Compound & Space group & Theory & E_form [eV per atom] \\
\hline
LiCu3Cd6Ga4S14 & C2 & r²SCAN & -0.77 \\
Mg15PtTi16O48 & P1 & r²SCAN & -3.13 \\
AgInHfS4 & P4122 & r2SCAN+rVV10 & -1.00 \\
BaPtO3 & C2/m & r²SCAN & -1.71 \\
LiSr4B3N6 & Im-3m & r2SCAN+rVV10 & -1.32 \\
YbNi4In & F-43m & r²SCAN & -0.30 \\
Pd5ZnI & P4/mmm & GGA-PBEsol & -0.16 \\
TiGa2Al2 & I4/mmm & r²SCAN & -0.32 \\